First-principles data

| Formula | System | Functional | Remark | out-of-plane polar off-centering of cations relative to anions in cation plane 1 [Å] | out-of-plane polar off-centering of cations relative to anions in cation plane 2 [Å] | out-of-plane polar off-centering of cations relative to anions in cation plane 3 [Å] | out-of-plane polar off-centering of cations relative to anions in cation plane 4 [Å] | out-of-plane polar off-centering of cations relative to anions in cation plane 5 [Å] | out-of-plane polar off-centering of cations relative to anions in cation plane 6 [Å] |
|---|---|---|---|---|---|---|---|---|---|
| shorted Hf$_{0.5}$Zr$_{0.5}$O$_{2}$-based FeCAP (Pca21 phase, (111) orientation) with Rh(111) electrodes | 6 cation planes thick, ordered alloy, fcc Rh strained to fit the film, abrupt single-domain model, polarization counted from cubic fluorite, polarized from bottom to top, with one O vacancy just above cation plane 1 from the bottom (by its place in the cubic fluorite), on a site that is fourfold in the bulk, one per 45 Å², neutral cell, planes counted from the interface that the polarization points away from | r2SCAN+rVV10 | not checked against measurements | -0.16 | 0.19 | 0.18 | 0.19 | 0.18 | 0.24 |
| a shorted capacitor of wurtzite AlN (0001) between CoSi2(110) electrodes | 8 cation planes thick, fluorite-type CoSi2 strained to fit the film, abrupt single-domain model, planes counted from the interface that the polarization points away from | r2SCAN+rVV10 | not checked against measurements | 0.59 | 0.60 | 0.61 | 0.60 | 0.60 | 0.61 |